Simulation summary

Within PBEsol ΔSCF on r2SCAN+rVV10 geometries, a Cl atom (bonded to Al; one of 2 alike) of intact adsorbed AlMeCl2 on α-cristobalite SiO2(101) with 2.4 OSiMe3 and 2.4 OH per nm² (coverage 0.61 per nm²) (remark: its lab check passed, but had no case like this; one of several forms of this termination) is found to have a Cl 2p3/2 BE (vs. E_vac of the adsorbate-free surface, one-point calibration to experiment) of 203.61 eV.